| Crystal | Symmetry | System | Method | Remark | Result |
|---|---|---|---|---|---|
| Cu4Zn2TiGeS8 | #6 | - | PET-OMAD-S (machine-learned potential) | - | GH 28.71 GPa; polycrystalline Young's modulus (Hill) 77.31 GPa; highest Γ-point phonon frequency of the simulation cell 421.4 cm^-1; enthalpy of mixing ΔH_mix from the Pmn21 end members Cu2ZnTiS4 and Cu2ZnGeS4 -0.509 meV per atom; Poisson's ratio νH in the Hill approximation 0.346; longitudinal wave velocity of the polycrystalline aggregate 5.311 km s⁻¹ |
| Y2O2BrI | P4mm | sheet, 2 layers | rVV10 | - | calculated lowest direct band-gap energy E_dir 3.426 eV |
| PdSeO3 | - | neutral Pd-site vacancy (V_Pd) in a sheet, 40-site supercell | AM05 | doubtful | work function φ 5.40 eV |
| K3F2Br(100) surface | #71 | 8.5 Å thin film | PBEsol | - | electron affinity (EA) 1.27 eV |